Simulation summary

[r2SCAN-D4//ωB97X-D3(BJ)] OH⁻ formation from gaseous MoO2(OH)2 by electron-induced ion-pair dissociation, leaving MoO2(OH)⁺ (remark: not checked against measurements): thermochemical threshold energy at 0 K = 11.94 eV